* GaInPSb [Pmm2]: DFT-LDA atomic volume 26.2 A^3/atom